{"formula": "BaLa2Cu6", "sg": "P6/mmm, no. 191", "xc": "r2SCAN", "barium 5d density of states at the Fermi energy per eV per barium atom": 0.66, "lanthanum 5d density of states at the Fermi energy per eV per lanthanum atom": 1.13, "lanthanum 4f density of states at the Fermi energy per eV per lanthanum atom": 0.11, "copper 3d density of states at the Fermi energy per eV per copper atom": 0.062}